Compound	Case	Theory	Remark	net number of Ru atoms deposited per unit area per cycle at 100 °C [atoms/nm²]	net number of Ru atoms deposited per unit area per cycle at 200 °C [atoms/nm²]	net number of Ru atoms deposited per unit area per cycle at 300 °C [atoms/nm²]	net number of Ru atoms deposited per unit area per cycle at 400 °C [atoms/nm²]
thermal ALD of Ru on Ru(0001) from Ru(Me-amd)2(CO)2, then CH3CH2OH	doses: 10 Pa for 2 s then 100 Pa for 10 s, with 5 s purges, Me-amd: N,N'-dimethylacetamidinate	a mean-field microkinetic model on rev-vdW-DF2 (worse than guessing on published processes)	this model missed its lab check; the model has no sink for the precursor's carbon, so any that stays limits growth; no growth of Ru, with solid C favoured; that may be false, as this functional puts deposition too far uphill	0.00	0.00	0.00	0.00